Crystal; Symmetry; System; Method; Remark; Result; lab value
Ti3SiO8; Cm; point defect Hf_Ti (5-fold site), 1 in 9; B3PW91; -; "calculated widest band gap in the vicinity of the Fermi level 4.731 eV; calculated gap between the highest occupied and lowest unoccupied levels 4.731 eV"; -
RuRhAlSi; F-43m; -; r2SCAN; -; "a 5.881 Å; mass density 8.458 g/cm³; average distance from each atom to its closest neighbor 2.547 Å; separation of the closest pair of atoms 2.547 Å"; -
LiSr4Nb3O12; Im-3m; -; DD-r²SCANH; -; calculated bandgap 4.59 eV; -
Sn4Si2Ge5N; Amm2; far pair; HSE06; doubtful: it includes the strain energy of another functional's geometry; pair binding energy (negative = bound) -0.276 eV; -
TiVO4; Pmc21; (110)-oriented surface, 10.4 Å film; r2SCAN; -; magnetic moment per atom 0.17 μ_B/atom; -
LaPdSb2; -; (100) film, about 9 Å thick, with Sn for the outermost Sb; rev-vdW-DF2; doubtful; D(E) averaged from about 0.2 eV below to about 0.2 eV above E_F 0.496 states/eV per atom; -
CoNi3GeSi3; R3; point defect Al_Ge, 1 in 4; HSE06; -; energy of substitution -1.67 eV; -
Pd3In; Pm-3m; -; HSE06; -; D(E) averaged from about 0.4 eV below to about 0.4 eV above E_F 0.469 states/eV per atom; -
Rb4KH5; R-3m; (11-20) surface, 4.1 Å film; LDA; doubtful: it includes the strain energy of another functional's geometry; specific surface energy 0.30 J/m²; -
TlBi2Cl7; P-1; point defect V_Tl[0], 40-atom cell; DD-r²SCANH; -; "calculated widest band gap in the vicinity of the Fermi level 2.531 eV; calculated gap between the highest occupied and lowest unoccupied levels 1.918 eV; cell spin magnetic moment 1 μB; largest atomic spin magnetic moment 0.320 μB"; -
LaRhSn3; I4mm; -; PBEsol; -; "elastic constant C33 132.2 GPa; elastic constant C44 19.70 GPa; Voigt-Reuss-Hill Poisson ratio ν_VRH 0.348; v_L (polycrystal) 3.904 km s⁻¹; aggregate shear-wave velocity V_S 1.883 km s⁻¹; Debye characteristic temperature from elastic data 217.1 K"; -
magnesium chromite (MgCr2O4); Cmcm; -; PBEsol; not the ground state; largest atomic spin magnetic moment 2.491 μB; MgCr2O4 (phase not stated): ordered moment 2.63 μB (for Cr, 4.2 K)
Ru2B3; P63/mmc; point defect Ag_Ru, 1 in 16; r2SCAN; -; D(E) averaged from about 0.4 eV below to about 0.4 eV above E_F 0.216 states/eV per atom; -
In3Ga3P2Sb4; Cm; point defect Cd_In (site 1 of 3), 1 in 9; HSE06; -; energy of substitution 0.60 eV; -
Y6AlSb2; P-62m; (10-10)-oriented surface, 21.2 Å film; r²SCAN+SOC; -; D(E) averaged from about 0.2 eV below to about 0.2 eV above E_F 1.194 states/eV per atom; -
Pb2CdSTe2; P-3m1; (11-20)-oriented surface, 13.0 Å film; MS1; doubtful: the cells may differ in a second way, such as a distortion that only some of them made, so their differences needn't come from the stated change; calculated bandgap 0.97 eV; -
Rh2PdSn; I4/mmm; (100)-oriented surface, 4.1 Å film; r²SCAN+rVV10; -; calculated bandgap 0.00 eV; -
MgAl2Se4; P-42m; point defect In_Al, 1 in 8; r²SCAN+SOC; doubtful: it includes the strain energy of another functional's geometry; energy of substitution 0.77 eV; -
KAg3Te2; C2/m; (110) surface, 4.3 Å film; PBEsol; -; EA 2.73 eV; -
Ag2TlAsS4; I222; (001)-oriented surface, 12.1 Å film; rSCAN; -; EA 4.20 eV; -
MgSc2RuC; P4/mmm; point defect Mg_i[0], 30-atom cell; r2SCAN; -; D(E) averaged from about 0.4 eV below to about 0.4 eV above E_F 0.422 states/eV per atom; -
Sr2Pt3GaSi4; P-4m2; point defect Ga_Si[0] (site 3 of 3), 30-atom cell, from the pure elements; PET-MAD-S 1.6 (machine-learned potential); -; ΔE_f -0.12 eV; -
MgCd5S4Te2; Cm; point defect Te_i[0], 36-atom cell; TM; -; "calculated widest band gap in the vicinity of the Fermi level 0.871 eV; calculated gap between the highest occupied and lowest unoccupied levels 0.871 eV"; -
CaYPd6; P4/mmm; -; r2SCAN; -; "a 4.091 Å; unit cell dimension c 8.203 Å"; -
LaCo2Zn5; Immm; (010)-oriented surface, 10.8 Å film; HSE06; -; calculated bandgap 0.00 eV; -
potassium monouranate (K2UO4); I4/mmm; (001)-oriented surface, 6.6 Å film; HSE06; -; calculated bandgap 4.02 eV; -
Rb3NbSeSTe2; Cm; -; PBEsol; -; bulk modulus 13 GPa; -
CoTi2Si2; P4/mbm; (100) surface, 8.8 Å film; HSEsol; -; D(E) averaged from about 0.2 eV below to about 0.2 eV above E_F 0.376 states/eV per atom; -
SnSiGe2; Imm2; (010) surface, 13.6 Å film, hydrogen-capped; r2SCAN; doubtful: the gap is so narrow that the bands may be crossed or inverted; calculated lowest direct bandgap 0.101 eV; -
Rb3KAu2Sb2; Pm; neutral K vacancy, 32-atom cell; HSE06; doubtful; cell spin magnetic moment 1 μB; -
CoNiAuCuN; Pmmm; -; RPA@PBEsol; doubtful: it includes the strain energy of another functional's geometry; energy of mixing ΔE_mix (reference states: Ni2AuCuN and Co2AuCuN, both in space group P4/mmm) -4.581 meV per atom; -
Y6IrO12; R-3; -; LDA; -; largest atomic spin magnetic moment 1.474 μB; -